Computed values

transition-state theory on optB88-vdW//r2SCAN+rVV10 (no better than guessing on published processes) predicts that the initial uptake of MoCl5 after the inhibitor aniline (100 Pa; a full layer wherever it stays) on bare Mo(110) versus 4H-SiC(0001), with one OH on each top Si atom (precursor at 10 Pa) (remark: r2SCAN+rVV10 missed its lab check on sticking probabilities; first steps on ideal surfaces, not a film's selectivity; this approach missed its lab check on selectivity; uptake on hydroxylated SiC may be too high) has a log10 of the uptake rate on Mo(110) over that on hydroxylated SiC (250 °C) of 7.3 and a log10 of the uptake rate on Mo(110) over that on hydroxylated SiC (550 °C) of 4.9.
PBEsol on r2SCAN geometries predicts that Sb_i in a-SiCN:H ([H] = 39 at.%) (charge 0, mean over cells) (remark: not checked against measurements; the glass is a bond-switching model) has a barrier to migrate 10 Å from its lowest site of 2.50 eV.
HSE06 hybrid DFT predicts that an O vacancy near the interface of HfO2 on Si(001) (2.7 Å into the amorphous HfO2 from interface 1, the upper (001) face of Si against HfO2, at a site bonded to 3 Hf) (remark: one site in one model; one charge is only metastable; a nearby site is lower; a lower state of another sort isn't counted; not converged with the cell's size; a lower structure may be missing; this method missed its lab check) has a transition level above valence band of amorphous HfO2 (+2/0) of 3.72 eV and a transition level below conduction band of amorphous HfO2 (+2/0) of 1.83 eV.
a collision-limit estimate on CCSD(T)//PBE0-D3(BJ) gives the gas-phase reaction In(NMe2)2(OiPr) → In(NMe2)(OiPr) + NMe2 (remark: not checked against measurements) a log10 of an upper bound on the high-pressure rate constant in s⁻¹ (200 °C) of -5.8, a log10 of an upper bound on the high-pressure rate constant in s⁻¹ (300 °C) of -1.3 and a log10 of an upper bound on the high-pressure rate constant in s⁻¹ (400 °C) of 1.9.
r2SCAN-D4//ωB97X-D3(BJ) predicts that the gas-phase protolysis Ni(tmeda)Cl2 + N2H4 → Ni(NH2NH)(tmeda)Cl + HCl (tmeda: tetramethylethylenediamine) (remark: the same calculation in ωB97M-V missed its lab check on transition metals' reaction enthalpies; a ground state's spin is unsure) has a reaction enthalpy at 298 K of 127.3 kJ/mol.
GGA-PBEsol predicts that LaIrSi (space group P2$_{1}$3, #198) (r2SCAN structure) has a ballistic conductance per area (across the (001) plane) of 0.212 ×10¹⁵ S/m², a ballistic conductance per area (across the (110) plane) of 0.223 ×10¹⁵ S/m² and a ballistic conductance per area (across the (111) plane) of 0.232 ×10¹⁵ S/m².
r2SCAN+rVV10//PBE0-D3(BJ) gives the gas-phase reaction CH2C(NH2)NH2 → CHCNH2 + NH3 (remark: not checked against measurements) a reaction enthalpy at 298 K of 180.0 kJ/mol.
DD-r2SCAN gives the Al–F complex ($\mathrm{Al_{Sn}}$–$\mathrm{F_{O}}$) in tetragonal rutile tin(IV) oxide (in its lowest form at each charge) (remark: not checked against measurements) a relaxation volume (charge 0) of -6.7 Å³, a slope of the formation energy with tensile biaxial strain in the (001) plane (charge 0) of 78 meV/% and a slope of the formation energy with tensile strain under uniaxial stress along [100] (charge 0) of 16 meV/%.
r2SCAN+rVV10//PBE0-D3(BJ) predicts that the gas-phase reaction Ru(dmpd)2 → Ru(dmpd) + dmpd (dmpd: 2,4-dimethylpentadienyl) (remark: not checked against measurements) has a reaction enthalpy at 298 K of 441.9 kJ/mol.
r2SCAN meta-GGA gives an O atom (bonded to 2 In and 1 Ga; to 3 In and 1 Ga without the defect; 3.63 Å from the defect) at interstitial H (charge -1; as a hydroxyl; nearest metals Zn at 2.6 Å, In at 2.8 Å, In at 2.9 Å, In at 3.1 Å and In at 3.1 Å) in a-In–Ga–Zn–O with cation ratio In:Ga:Zn = 5:1:3 (remark: such values missed their lab check; a learned potential made the glass; metals trap two of the electrons, and in HSE06 such forms are almost never as stable as charge +1; includes a lasting rearrangement of the glass) a quadrupole coupling C_Q of ¹⁷O of -4.65 MHz and a field-gradient asymmetry η of 0.78.
B3LYP-D4/C-PCM predicts that the second transition state in the aqueous cleavage of the Si-Si bond of SiH(OH)-SiH2 in the ring SiH(OH)(SiH2)4 (a cluster model of amorphous silicon) by OH⁻ (3 further explicit waters, etchant at 1 mol/L, direct path with no adduct; at this point: H transfer) has a Si-Si distance (bond to the leaving group) of 4.042 Å and a magnitude of the imaginary frequency of 1126 cm-1.
PBEsol on HSE06 geometries predicts that a Ga self-interstitial in gallium monophosphide (GaP) (charge 0, spin 1/2, about Cs symmetry) (remark: this charge is never the stable one; the state is in doubt) has a net spin on all the Ga atoms of 0.63 electrons and a net spin on all the P atoms of 0.37 electrons.
PBEsol ΔSCF on r2SCAN+rVV10 geometries predicts that a C atom (bonded to 2 H, C and Al; one of 3 alike) of intact adsorbed AlEt3 on non-crystalline InGaZnO$_{4}$ carrying 6.9 OH per nm² of surface (coverage 0.86 per nm²) (remark: not checked against measurements; one small patch, and a learned potential made the glass; the surface is metastable, as it has a lower form; at best metastable, as a reacted form is lower) has a core-level C 1s binding-energy shift (relative to C bonded to 2 H, C and Al in gaseous AlEt3) of -1.59 eV.
r2SCAN meta-GGA predicts that a Ru dopant on a B site in titanium diboride (TiB$_{2}$) (space group P6/mmm, #191) has a Bader charge of Ru of -1.25 e, a magnetic moment of Ru of 0.0 μB, a relaxation volume of 16.9 Å³, a shortest Ru-B distance of 1.96 Å and a shortest Ru-Ti distance of 2.47 Å.
LAK gives an oxygen vacancy in a TiN(001)/a-ZrO$_{2}$/TiN(001) electrode stack (7.9 Å from the electrode's outer plane at interface 1, in the amorphous ZrO2, at a site bonded to 4 Zr, 8.6×10¹³ per cm²) (remark: one site in one model; only metastable here; includes a wider rearrangement of the stack; a lone defect's would differ; not checked against measurements) a formation energy at the electrode's Fermi level (against O2 molecules) of 5.84 eV, a scavenging energy to move this site's O into the electrode (negative if favourable) (between the electrode's inner atoms) of 7.80 eV and a scavenging energy to move this site's O into the electrode (negative if favourable) (in a vacancy of N that the electrode already has) of 1.35 eV.
HSE06-D3(BJ)//r2SCAN+rVV10 predicts that the etch step (*Si)GeH2(OH) + HCl(g) → *SiH + GeH2Cl(OH)(g) (HCl breaking the last Ge-Si back bond) on (111)-oriented silicon in which every top surface atom carries one H atom (1.15 nm² cell) (remark: its k-points omit Γ, so the gap may be too wide) has a lowest unoccupied level of the slab (after the step, with any gaseous product gone, relative to vacuum) of -3.45 eV.